Simulation summary

compound & symmetry & theory & remark & bulk modulus B [GPa] & measured \\
\hline
In3BP4 & P-43m & DFT (PBEsol) & - & 82 & - \\
simple cubic Bi & - & rSCAN & - & 49 & Bi (R-3m): bulk modulus 31.5 GPa (300 K) \\
ReMoO6 & P4/mnc & MACE-MPA-0 (machine-learned potential) & - & 196 & - \\
B1 ScAs & - & DFT (r2SCAN) & - & 92 & - \\
PbSi4C5 & R3m & SevenNet-l3i5 (machine-learned potential) & - & 198 & - \\
ScIn2GaO6 & R3 & DFT (PBE) & - & 165 & - \\
In2GaAl2N5 & R3m & PET-OMat-S (machine-learned potential) & - & 150 & - \\
MnFeNi6 & Fm-3m & MACE-MPA-0 (machine-learned potential) & - & 211 & - \\
Ca2FeVO6 & P4/mmm & SevenNet-0 (machine-learned potential) & - & 146 & - \\
SeTiO4 & Cmmm & PET-MAD-S 1.6 (machine-learned potential) & - & 162 & - \\
Fe & Fm-3m & DFT (LDA) & - & 345 & Fe (Im-3m): bulk modulus 167 GPa (298 K) \\
Ge2BiSb3Te8 & Cm & PET-OMat-S (machine-learned potential) & - & 31 & - \\
BaCaMn2O6 & Fm-3m & PET-OMat-S (machine-learned potential) & not the ground state & 117 & - \\
AgSn2As2 & R-3m & PET-MAD-S 1.6 (machine-learned potential) & - & 50 & - \\
BiSbSTe2 & R3m & PBE+D3(BJ) & - & 40 & - \\
CaTeO4 & Cmcm & MACE-MPA-0 (machine-learned potential) & - & 29 & - \\